{"formula": "triclinic GaPO₂Se₂", "sg": "P1", "xc": "DFT-r2SCAN", "hole mass (harmonic mean over directions) [m_e]": 1.003}
{"formula": "rhombohedral CsBa₂O₆At", "sg": "R3̄", "xc": "DFT-PBEsol", "hole mass (harmonic mean over directions) [m_e]": 1.762, "shear modulus (Hill average) [GPa]": 16.62, "Young's modulus (Hill average) [GPa]": 44.27, "elastic constant C11 [GPa]": 87.47, "elastic constant C12 [GPa]": 42.45}
{"formula": "Cu2HgSnS2Se2", "sg": "Fmm2", "xc": "DFT-HSE06", "hole mass (harmonic mean over directions) [m_e]": 1.339}
{"formula": "trigonal YAlWO₆", "sg": "P312", "xc": "DFT-PBEsol", "hole mass (harmonic mean over directions) [m_e]": 1.765, "shear modulus (Hill average) [GPa]": 76.05, "Young's modulus (Hill average) [GPa]": 197.9, "elastic constant C11 [GPa]": 314.6, "elastic constant C12 [GPa]": 137.0}
{"formula": "tetragonal BaLaO₂Cl", "sg": "P4mm", "xc": "BLYP", "hole mass (harmonic mean over directions) [m_e]": 3.304}
{"formula": "tetragonal Li₂TlAsS₄", "sg": "I4̄2m", "xc": "DFT-HSE06", "remark": "doubtful", "hole mass (harmonic mean over directions) [m_e]": 0.707}
{"formula": "In4Ga3AlAs8", "sg": "P-4m2", "xc": "DFT-r2SCAN", "hole mass (harmonic mean over directions) [m_e]": 0.089}
{"formula": "Cu2ZnCdV2O8", "sg": "C2/m", "xc": "DFT-r2SCAN", "hole mass (harmonic mean over directions) [m_e]": 1.749, "highest zone-centre vibration of the computed cell [cm⁻¹]": 841.7, "energy of mixing from CuCdVO4 and CuZnVO4 in the Cmcm structure [meV/atom]": 0.419}